When Al substituting for Sn in α-stannous oxide in P4/nmm, #129 ((001)-oriented, in-plane biaxial strain of -0.75%, 1 of 16 sites doped) is calculated with PBE+D3(BJ), the cell parameter a is 3.808 Å, the cell parameter along the c axis is 4.689 Å, the average nearest-neighbor distance at the 4-coordinate dopant site is 1.829 Å and the ΔV/V (per-atom volumes) is -1.890 %.

When the (110) surface of CsCl-type CsAu in Pm-3m (6.2 Å film) is calculated with HSE06@PBE, the ionisation energy is 3.93 eV. In experiments on CsAu (Pm-3m), the ionisation energy is 4 eV (photoemission threshold).

When the (010) surface of TaNbAsP in Imm2 (3.4 Å film) is calculated with PBEsol, the ionisation energy is 4.86 eV.

When a (010)-oriented surface of molybdenum diphosphide in Cmc21, #36 (11.1 Å thin film) is calculated with PBEsol, the surface energy per unit area is 1.59 J m-2.

We ran LDA on a (11-20)-oriented surface of aluminum oxide in R3m, #160 (9.1 Å thin film) and found that its conduction band minimum below the vacuum level is 3.55 eV. Experimentally, Al2O3 (phase not stated) has an electron affinity of 1.92 eV.

When S substituting for N (next to 3 La, 1 N and 3 Ti) in La2TiMoN4 in P-6m2 (1 in 16) is calculated with LDA, the DOS near E_F (about ±0.4 eV) is 0.300 states/eV per atom.

We ran r²SCAN on the (100) surface of RbKS3 in Cmc21 (7.4 Å film) and found that its surface energy per unit area is 0.29 J m-2.

We ran PBE on a (11-20)-oriented surface of AlBN2 in P3m1, #156 (4.3 Å thin film) and found that its surface energy per unit area is 1.33 J m-2.

When F substituting for O in monoclinic NaOH in P21/m (under +0.75% of biaxial strain in the (010) plane, 12.5% F) is calculated with HSE06@PBE (remark: doubtful), the calculated maximum gap around the Fermi energy is 2.669 eV.

When a (0001)-oriented surface of CrSi2-type HfSn2 (12.6 Å thin film) is calculated with r²SCAN (remark: doubtful: it includes the strain energy of another functional's geometry), the surface energy per unit area is 1.29 J m-2.

When Al substituting for Si in CrSiTe3 in R-3 (1 in 6) is calculated with PBE+D3(BJ) (remark: doubtful: the moment doesn't fit the electron count, so bands are partly filled on this k-mesh), the total magnetization of the cell is 18.11 μ_B and the largest atomic spin magnetic moment is 2.841 μ_B.

We ran rev-vdW-DF2 on ordered GeS0.5Te0.125Se0.375 in Cm, #8 and found that its mean interatomic distance between selenium and its 3 nearest neighbouring atoms is 2.602 Å and its mean interatomic distance between tellurium and its 3 nearest neighbouring atoms is 2.756 Å.

When LaY7O8H8 in P4mm, #99 is calculated with PBE, the ΔE_f is -2.27 eV/atom.

When a neutral Ti-site vacancy (site 1 of 2) in STO in P63/mmc, #194 (30-atom supercell) is calculated with PBEsol, the mean outward NN displacement Δr around the defect is 0.105 Å and the largest displacement magnitude among host-lattice atoms is 0.455 Å.

When rutile MgF2 in P42/mnm is calculated with HSE06@PBE, the calculated maximum gap around the Fermi energy is 9.341 eV and the calculated energy gap between occupied and unoccupied states is 9.341 eV. In experiments on it, the band gap is 12.0 eV.

We ran rSCAN on a film with its surfaces parallel to the (0001) planes of silicon dioxide (~7 Å thick, outermost O replaced by S) and found that its ionisation energy is 7.51 eV.